DFT results

* 12H-Na2Ba6Mn2Ru2O17: r2SCAN+U shifted to the HSE06 gap n⊥c (λ = 589 nm) 2.14, n (E ∥ c, λ = 589 nm) 2.27
* Br6 Cr1 Sc1 (P-31c, #163): r2SCAN+U+rVV10 shifted to the HSE06 gap n⊥c (λ = 589 nm) 2.21, n (E ∥ c, λ = 589 nm) 2.11
* Cl9 Cs3 Np1 Tl2 (P-3m1, #164): r2SCAN+rVV10 shifted to the HSE06 gap n⊥c (λ = 589 nm) 1.83, n (E ∥ c, λ = 589 nm) 1.97
* orthorhombic lanthanum disulfide: r2SCAN shifted to the HSE06 gap a-axis refractive index at 589 nm 3.13, RI at 589 nm (along b) 2.75, n (E ∥ c, λ = 589 nm) 2.91
* Ni4 O8 Sr1 (R-3m, #166): r2SCAN+U shifted to the HSE06 gap n⊥c (λ = 589 nm) 2.94, n (E ∥ c, λ = 589 nm) 2.27
* C13H12O2S2 (P-1, #2): r2SCAN+rVV10 shifted to the HSE06 gap refractive index at 589 nm in a direction 45° from the b axis 1.70, refractive index (589 nm, 29° from c) 1.88, real part of the refractive index at 589 nm with the electric field 9° off the a axis 1.99
* SrAlSbO5 (C2/c): r2SCAN shifted to the HSE06 gap refractive index (589 nm, 16° from c) 1.76, real part of the refractive index at 589 nm with the electric field 40° off the a axis 1.78, RI at 589 nm (along b) 1.80
* C9H13F6N2O2PRu (P1): r2SCAN+rVV10 shifted to the HSE06 gap refractive index at 589 nm in a direction 43° from the b axis 1.62, real part of the refractive index at 589 nm with the electric field 34° off the a axis 1.65, refractive index (589 nm, 43° from c) 1.79